Relaxed structures from a DFT study of Na on Zn's site next to S on O's site in ZnO (P63mc)

They can include metastable forms, forms that only their symmetry keeps from distorting, and reference structures, such as a clean host or a free molecule. Many lattices were held, and may come from another functional. Learned potentials proposed many of the starting structures, and made any amorphous part.

A supercell with the defect (1 Na, 35 O, 1 S and 35 Zn atoms, charge +1), relaxed in r2SCAN:
72
Lattice="1.6177 -8.4059 -5.2115 -1.6177 8.4059 -5.2115 9.7063 0 -5.2115" pbc="T T T"
O 8.105 -0.93 -13.668
Zn 8.129 0.96 -12.977
Zn 9.665 -1.951 -12.92
O 8.068 -4.639 -11.057
O 4.857 1.004 -11.058
O 9.576 -1.861 -10.969
O 6.37 -1.844 -11.006
O 8.033 0.896 -11.022
O 6.529 3.809 -11.036
Zn 6.442 -3.735 -10.412
Zn 9.649 -3.704 -10.362
Zn 3.176 1.867 -10.433
Zn 6.482 1.942 -10.411
Zn 8.213 4.59 -10.443
Zn 4.878 4.653 -10.371
Zn 8.017 -0.929 -10.32
Zn 4.971 -0.727 -10.299
Na 0.625 -0.337 -9.912
O 0.023 1.819 -8.506
O 3.271 1.879 -8.453
O 1.625 4.632 -8.516
O 8.082 4.673 -8.494
O 8.123 -6.541 -8.422
O 3.266 -3.796 -8.431
O 6.489 -3.754 -8.448
O 9.732 -3.755 -8.399
O 4.844 -0.942 -8.409
O 6.478 1.855 -8.437
O 4.878 4.691 -8.408
O 8.111 -0.972 -8.327
O 1.553 -0.918 -8.036
Zn 3.183 -1.907 -7.875
Zn 9.825 -1.851 -7.945
Zn 6.486 -7.47 -7.825
Zn 1.613 -4.679 -7.846
Zn 4.883 -4.704 -7.783
Zn 8.1 -4.666 -7.8
Zn 6.457 -1.915 -7.81
Zn 8.089 0.928 -7.786
Zn 4.853 0.953 -7.785
Zn 0.041 3.691 -7.829
Zn 3.242 3.749 -7.841
Zn 6.489 3.726 -7.821
Zn 4.847 6.534 -7.765
Zn 1.678 1.001 -7.744
O -0.756 6.341 -6.008
O 3.161 -7.2 -5.932
O 1.553 -4.498 -5.891
O 3.247 -1.9 -5.862
O 0.016 3.548 -5.87
O 3.255 3.717 -5.862
O 4.916 -4.652 -5.826
O 6.413 -1.901 -5.843
O 4.906 0.931 -5.82
O 1.653 0.989 -5.796
O 8.112 0.967 -5.794
S 0.945 6.552 -5.843
Zn 1.592 -0.937 -5.428
Zn 1.599 -6.302 -5.267
Zn 3.268 -3.759 -5.28
Zn 4.766 -0.932 -5.233
Zn -0.016 1.74 -5.158
Zn 3.275 1.861 -5.185
Zn 6.459 1.948 -5.177
Zn 1.607 4.463 -5.18
Zn 7.595 -0.699 -5.068
O 1.624 -0.863 -3.434
O 4.883 -0.934 -3.248
O -0.036 1.86 -3.213
O 3.274 1.862 -3.235
Zn 3.206 -1.862 -2.845
Zn 1.631 0.926 -2.615

A supercell with the defect (1 Na, 35 O, 1 S and 35 Zn atoms, charge +1), relaxed in HSE06:
72
Lattice="1.6177 -8.4059 -5.2115 -1.6177 8.4059 -5.2115 9.7063 0 -5.2115" pbc="T T T"
O 8.102 -0.931 -13.663
Zn 8.126 0.962 -12.979
Zn 9.668 -1.945 -12.921
O 8.066 -4.637 -11.056
O 4.857 1.002 -11.055
O 9.586 -1.864 -10.969
O 6.377 -1.844 -11.005
O 8.034 0.896 -11.021
O 6.525 3.808 -11.035
Zn 6.441 -3.734 -10.409
Zn 9.654 -3.709 -10.371
Zn 3.178 1.87 -10.433
Zn 6.482 1.941 -10.412
Zn 8.209 4.583 -10.437
Zn 4.876 4.659 -10.376
Zn 8.027 -0.931 -10.329
Zn 4.992 -0.721 -10.292
Na 0.656 -0.343 -9.909
O 0.02 1.824 -8.502
O 1.626 4.631 -8.516
O 8.082 4.676 -8.489
O 8.12 -6.54 -8.423
O 3.263 -3.792 -8.428
O 9.729 -3.754 -8.406
O 6.489 -3.749 -8.444
O 4.847 -0.939 -8.407
O 3.266 1.877 -8.45
O 6.476 1.859 -8.437
O 4.875 4.69 -8.41
O 8.111 -0.968 -8.335
Zn 9.823 -1.853 -7.96
O 1.557 -0.916 -8.03
Zn 3.187 -1.902 -7.873
Zn 6.483 -7.47 -7.823
Zn 1.612 -4.677 -7.841
Zn 4.882 -4.699 -7.784
Zn 8.1 -4.665 -7.801
Zn 6.462 -1.91 -7.806
Zn 8.088 0.93 -7.791
Zn 4.851 0.957 -7.784
Zn 0.038 3.697 -7.831
Zn 3.241 3.747 -7.84
Zn 6.485 3.73 -7.821
Zn 4.841 6.532 -7.765
Zn 1.671 1.003 -7.74
O -0.761 6.338 -6.009
O 3.166 -7.205 -5.929
O 1.556 -4.513 -5.886
O 3.25 -1.899 -5.856
O 0.009 3.549 -5.871
O 3.254 3.72 -5.859
S 0.916 6.534 -5.856
O 4.914 -4.65 -5.826
O 6.423 -1.892 -5.838
O 4.902 0.932 -5.818
O 1.651 0.992 -5.793
O 8.103 0.967 -5.798
Zn 1.596 -0.932 -5.428
Zn 1.599 -6.319 -5.267
Zn 3.265 -3.759 -5.279
Zn 4.771 -0.932 -5.235
Zn -0.018 1.745 -5.158
Zn 3.274 1.862 -5.184
Zn 6.455 1.95 -5.18
Zn 1.602 4.45 -5.174
Zn 7.611 -0.698 -5.063
O 1.62 -0.86 -3.432
O 4.88 -0.934 -3.247
O -0.037 1.863 -3.212
O 3.275 1.867 -3.234
Zn 3.202 -1.862 -2.861
Zn 1.631 0.933 -2.615

A supercell with the defect (1 Na, 35 O, 1 S and 35 Zn atoms, charge +1), relaxed in PBEsol:
72
Lattice="1.6177 -8.4059 -5.2115 -1.6177 8.4059 -5.2115 9.7063 0 -5.2115" pbc="T T T"
O 8.101 -0.926 -13.658
Zn 8.127 0.966 -12.974
Zn 9.666 -1.952 -12.92
O 8.067 -4.636 -11.058
O 4.853 1.008 -11.058
O 9.583 -1.86 -10.97
O 6.376 -1.845 -11.005
O 8.032 0.899 -11.02
O 6.531 3.809 -11.035
Zn 6.442 -3.735 -10.407
Zn 9.65 -3.705 -10.365
Zn 3.171 1.869 -10.432
Zn 6.481 1.943 -10.408
Zn 8.221 4.582 -10.442
Zn 4.881 4.657 -10.373
Zn 8.023 -0.928 -10.32
Zn 4.986 -0.719 -10.296
Na 0.618 -0.354 -9.927
O 0.02 1.824 -8.503
O 3.266 1.876 -8.454
O 1.629 4.635 -8.517
O 8.082 4.671 -8.494
O 8.118 -6.538 -8.421
O 3.267 -3.796 -8.436
O 6.49 -3.751 -8.444
O 9.733 -3.758 -8.404
O 4.847 -0.942 -8.409
O 6.475 1.855 -8.436
O 4.877 4.689 -8.41
O 8.119 -0.971 -8.329
O 1.555 -0.922 -8.043
Zn 3.185 -1.908 -7.882
Zn 9.834 -1.854 -7.947
Zn 6.483 -7.468 -7.824
Zn 1.616 -4.68 -7.847
Zn 4.882 -4.701 -7.783
Zn 8.101 -4.664 -7.799
Zn 6.464 -1.911 -7.808
Zn 8.087 0.928 -7.786
Zn 4.849 0.953 -7.784
Zn 0.045 3.696 -7.829
Zn 3.242 3.746 -7.84
Zn 6.488 3.727 -7.821
Zn 4.847 6.531 -7.762
Zn 1.672 0.997 -7.745
O -0.747 6.319 -6.021
O 3.158 -7.198 -5.931
O 1.557 -4.496 -5.893
O 3.248 -1.9 -5.868
O 0.024 3.544 -5.872
O 3.26 3.713 -5.863
O 4.918 -4.65 -5.827
O 6.412 -1.897 -5.843
O 4.9 0.932 -5.82
O 1.652 0.983 -5.797
O 8.105 0.975 -5.796
S 0.954 6.546 -5.844
Zn 1.597 -0.939 -5.419
Zn 1.596 -6.297 -5.262
Zn 3.271 -3.756 -5.277
Zn 4.761 -0.931 -5.231
Zn -0.014 1.739 -5.157
Zn 3.27 1.86 -5.183
Zn 6.451 1.952 -5.177
Zn 1.614 4.466 -5.186
Zn 7.568 -0.679 -5.051
O 1.634 -0.862 -3.428
O 4.886 -0.931 -3.247
O -0.036 1.858 -3.212
O 3.271 1.864 -3.233
Zn 3.216 -1.861 -2.831
Zn 1.63 0.928 -2.611

A supercell with the defect (1 Na, 35 O, 1 S and 35 Zn atoms, charge +1), relaxed in RPBE:
72
Lattice="1.6177 -8.4059 -5.2115 -1.6177 8.4059 -5.2115 9.7063 0 -5.2115" pbc="T T T"
O 8.124 -0.939 -13.696
Zn 8.143 0.948 -12.983
Zn 9.665 -1.97 -12.906
O 8.079 -4.641 -11.058
O 4.854 1.009 -11.068
O 9.552 -1.85 -10.957
O 6.343 -1.842 -11.005
O 8.033 0.891 -11.025
O 6.534 3.816 -11.035
Zn 8.214 4.623 -10.459
Zn 6.446 -3.738 -10.424
Zn 3.163 1.84 -10.437
Zn 6.48 1.942 -10.417
Zn 4.875 4.634 -10.364
Zn 9.646 -3.695 -10.336
Zn 7.982 -0.926 -10.296
Zn 4.892 -0.746 -10.332
Na 0.512 -0.315 -9.87
O 6.49 -3.77 -8.458
O 0.033 1.822 -8.519
O 3.283 1.875 -8.46
O 1.631 4.644 -8.504
O 8.085 4.67 -8.506
O 8.136 -6.545 -8.421
O 3.278 -3.799 -8.448
O 9.738 -3.745 -8.373
O 4.833 -0.948 -8.426
O 6.484 1.846 -8.441
O 4.891 4.69 -8.401
O 8.107 -0.98 -8.3
O 1.545 -0.922 -8.059
Zn 1.621 -4.676 -7.866
Zn 3.173 -1.912 -7.9
Zn 9.829 -1.835 -7.914
Zn 3.25 3.746 -7.851
Zn 6.496 -7.472 -7.835
Zn 4.882 -4.713 -7.783
Zn 8.101 -4.671 -7.8
Zn 6.437 -1.928 -7.83
Zn 4.862 0.939 -7.787
Zn 8.094 0.927 -7.78
Zn 1.689 0.999 -7.751
Zn 0.049 3.687 -7.828
Zn 6.502 3.716 -7.823
Zn 4.872 6.54 -7.763
O -0.755 6.395 -5.972
O 3.153 -7.261 -5.918
O 1.552 -4.468 -5.904
O 3.24 -1.899 -5.882
O 6.385 -1.932 -5.861
O 0.019 3.558 -5.867
O 3.255 3.717 -5.873
O 4.908 -4.672 -5.821
O 4.92 0.927 -5.818
O 1.656 0.988 -5.797
O 8.138 0.954 -5.788
S 0.956 6.605 -5.801
Zn 1.584 -0.942 -5.433
Zn 1.619 -6.273 -5.287
Zn 3.276 -3.748 -5.271
Zn 4.751 -0.937 -5.224
Zn -0.017 1.741 -5.158
Zn 3.283 1.862 -5.19
Zn 6.482 1.941 -5.179
Zn 1.615 4.499 -5.207
Zn 7.576 -0.727 -5.106
O 1.638 -0.876 -3.437
O 4.893 -0.942 -3.24
O -0.025 1.853 -3.207
O 3.274 1.852 -3.236
Zn 3.218 -1.858 -2.793
Zn 1.638 0.908 -2.61
